Computed values

H₂O adsorption on the pristine TiN(111) slab with Ti termination, coverage 1.08 per nm², intact; rev-vdW-DF2 (remark: at best metastable, as a reacted form is lower in r2SCAN+rVV10); shortest bond from adsorbate O to surface Ti: 2.20 Å